First-principles data

Crystal; Space group; System; Functional; Result; measured
NaBaTiNbO6; R3m; -; r2SCAN+rVV10; "mass per unit volume 5.25 g/cc; energy above the lowest-energy combination of other phases 22 meV atom⁻¹; crystal binding energy relative to isolated atoms 6.33 eV/atom"; -
Hg3Se2S (112); No. 5; -; r2SCAN+rVV10; γ_surf 0.37 J/m^2; -
Au2SbAsTe2; P21/c; temperature: 600, bands: hse06, carriers: electrons, doping: 19; strained cells' stresses (r2SCAN+rVV10); longitudinal modulus CL as entered in AMSET 70 GPa; -
Sc2O3; No. 164; -; DFT (r2SCAN); "mass per unit volume 4.17 g/cc; energy above the lowest-energy combination of other phases 127 meV atom⁻¹; crystal binding energy relative to isolated atoms 7.05 eV/atom"; Sc2O3 (Ia-3): density 3.88 g/cm³, cohesive energy 7.07 eV per atom (heats of formation)
Ni15Ge2O19; No. 162; -; r2SCAN+U; incompressibility 150 GPa; -
NbSe2; No. 194; -; vdW-DF-cx; magnetization M 0.00 μB/atom; -
GaPtSe3; No. 164; -; DFT (r2SCAN); optical dielectric constant calculated with r2SCAN 13.08; -
Li2NiPt3; P-62m; -; DFT (r2SCAN); theoretical bandgap 0.00 eV; -
PbSr3SeS3; No. 221; -; r2SCAN+rVV10; mean atomic volume 27.8 Å3/atom; -
Ga2Zn4VNb (111); No. 123; -; DFT (r2SCAN); γ_surf 1.79 J/m^2; -
AlGa2Ru; No. 136; -; DFT (r2SCAN); formation energy from the elements -0.40 eV/atom; -
Sr2PaP3; C2/m; -; r2SCAN+rVV10; "rigidity modulus 41 GPa; Young's modulus 103 GPa"; -